Computed values

SCAN gives a (010)-oriented surface of GaAl<sub>2</sub>P<sub>3</sub> in Cmc2<sub>1</sub> (10.0 Å thin film) a CBM depth below vacuum of 3.7 eV.

r²SCAN+D3(BJ)-ATM predicts that a (001)-oriented surface of LaBiO<sub>4</sub> in C2/c (6.2 Å thin film) has a CBM depth below vacuum of 4.4 eV.

TASK gives a (100)-oriented surface of K<sub>2</sub>NaNbSe<sub>4</sub> in I-42m (4.0 Å thin film) a CBM depth below vacuum of 2.9 eV.

r²SCAN+D3(BJ) gives an atomically thin sheet of ordered MoS<sub>1.5</sub>Te<sub>0.5</sub> in C2/m (number of layers: 3) (remark: doubtful) a CBM depth below vacuum of 3.8 eV.

DFT (PBEsol) gives a (100)-oriented surface of Ca<sub>2</sub>MgAsSb in Cmc2<sub>1</sub> (6.6 Å thin film) a CBM depth below vacuum of 3.6 eV.

HSE12s gives the (11-20) surface of PdPbF6 in R-3m (11.0 Å film) a CBM depth below vacuum of 6.8 eV.

PBEsol+D3(BJ) predicts that the (100) surface of In4AlN5 in I-4m2 (6.9 Å film) (remark: doubtful: the cells may differ in a second way, such as a distortion that only some of them made, so their differences needn't come from the stated change) has a CBM depth below vacuum of 4.7 eV.

mBEEF gives a (100)-oriented surface of KLi<sub>2</sub>SbSe<sub>4</sub> in I-42m (3.5 Å thin film) a CBM depth below vacuum of 3.9 eV.

HSEsol gives a (010)-oriented film of CaMgO<sub>2</sub> (ca. 9 Å thick) a CBM depth below vacuum of 1.0 eV.

DFT (PBEsol) predicts that a (0001)-oriented surface of CdO in P6<sub>3</sub>/m (3.7 Å thin film) has a CBM depth below vacuum of 4.4 eV.

r2SCAN meta-GGA predicts that a (010)-oriented surface of Hg<sub>3</sub>S<sub>2</sub>Se in Cmc2<sub>1</sub> (7.3 Å thin film) has a CBM depth below vacuum of 4.8 eV.

r2SCAN meta-GGA predicts that a (110)-oriented surface of wolframite-type MgMoO<sub>4</sub> (3.6 Å thin film) has a CBM depth below vacuum of 3.2 eV.